formula; system; theory; remark; EB, positive when bound, relative to interstitial H 4.7 Å deep in amorphous InGaZnO4, EF = E_CBM of amorphous InGaZnO4 [eV]
copper on the gallium site with added hydrogen near the interface of a-Al2O3 on a-InGaZnO4; in the amorphous InGaZnO4, 1.9 Å away from interface 1; r²SCAN; "one site in one model; an unsure charge correction; includes a wider rearrangement of the stack; not checked against measurements"; 0.23